Calculated properties

Within r²SCAN, PdRhTe (Pnma, #62) is found to have a bulk modulus of 142 GPa. LuNi (Cmcm, #63) was studied in r²SCAN, where its bulk modulus equals 94 GPa. Within r²SCAN, Ti6AgAu (Pm-3) is found to have a bulk modulus of 138 GPa. Within r2SCAN+rVV10, TlPbF3 (R3c, #161) is found to have a bulk modulus of 37 GPa. ScHfW6N2 (P4mm, #99) was studied in r²SCAN, where its bulk modulus equals 282 GPa. sodium yttrium sulfide (NaYS2) (R-3m, #166) was studied in r²SCAN, where its bulk modulus equals 49 GPa. Within r2SCAN+rVV10, HgB2O3F2 (Cm, #8) is found to have a bulk modulus of 54 GPa. LiFeP (P4/nmm) was studied in r²SCAN, where its bulk modulus equals 52 GPa.